[DFT (r2SCAN)] MgFe7Co24 (Pm-3m, #221): cell volume per atom = 11.2 Å3/atom
[DFT (r2SCAN)] Nb12Al3C8 (P63/mcm): cell volume per atom = 13.4 Å3/atom